Task: estimate the HSE06 at r²SCAN's lattice result for the Al-H pair (Al_Hf–Hᵢ) in monoclinic hafnium(IV) oxide (#14) (C1-symmetric defect with net charge -2).
Answer: mean H–Hf distance (defect H to 2 Hf neighbours) 2.094 angstrom and mean Al–O distance (defect Al to 2 O neighbours) 1.883 angstrom